Simulation summary

tetragonal AlFeMn (100) surface (space group #129), 7.0 Å film; rev-vdW-DF2; WF 4.03 eV
In₂PdSc, (001)-cut slab, about 11 Å thick (on the ordered crystal's own axes), with Al for the outermost In; hybrid DFT (HSE06); WF 4.09 eV